Computed values

With DD-RSH-CAM, we obtain for vanadium on a lattice site in Ge (remark: a further charge may be stable; this method missed its lab check) a most positive stable charge of 0.00 e and a lowest thermodynamically stable charge state of -1 e.